With r2SCAN, we obtain for SrAsH in P21/m (-1.6% biaxial strain in the (010) plane) a calculated band gap of 0.8 eV.
As measured, unstrained AlN (zincblende, F-43m) has a band gap of 5.4 eV (0 K). Calculations on AlN in F-43m (-2% uniaxial strain along [110]) with HSEsol yield a calculated band gap of 4.3 eV.